compound; functional; energy relative to the starting structure [eV]
GaSb: GaSb with 2 Si added, and 1 Ga and 2 Sb removed, in charge state −2, structure 8c1900; PBEsol; -0.73